DFT results

Task: estimate the r²SCAN+rVV10 result for Ta₂NbVN₄ in Amm2 (remark: doubtful: it includes the strain energy of another functional's geometry).
Answer: energy of mixing from TaNbN2 and TaVN2 in the Amm2 structure 18.23 meV/atom